a-InGaZnO4 model prepared by cooling at 270 K/ps, O atom (bonded to 1 Ga and 3 Zn; 3.89 Å from the defect) at an O vacancy holding two H (charge +2; as one H on metal and a hydroxyl; the missing O was bonded to 2 In and 2 Ga; nearest metals Ga at 1.8 Å, In at 2.0 Å, Ga at 2.4 Å, In at 2.6 Å and In at 3.7 Å) | DFT (r2SCAN) (remark: not checked against measurements; a learned potential made the glass; without the cell's charged background, about 0.2 eV higher per unit of positive charge; with the core hole its sign may differ) | O 1s binding energy shift in the initial-state approximation, relative to the O mean in the pristine film 0.49 eV | change in the atom's initial-state O 1s binding energy on introducing the defect 0.12 eV